Simulation summary

compound; case; functional; remark; site-projected s spin magnetisation (PAW sphere) [electrons]; p contribution to the atom's net spin in its projector augmented-wave (PAW) sphere [electrons]; net spin of d character in the atom's projector augmented-wave sphere [electrons]
amorphous InGaZnO4 (a-InGaZnO4); "Zn atom (neighbours O at 1.89, 1.93, 2.02 and 2.20 Å; H at 1.75 Å; nearest metal Ga at 2.96 Å; 1.75 Å from the defect) at interstitial H (charge 0; as H on metal; nearest metals Zn at 1.8 Å, Zn at 2.3 Å, In at 3.2 Å, Ga at 3.2 Å and In at 3.3 Å)"; DFT-r2SCAN; "a learned potential made the glass; the structure isn't a minimum in HSE06; this form is never the stable one in HSE06"; -0.014; 0.017; 0.088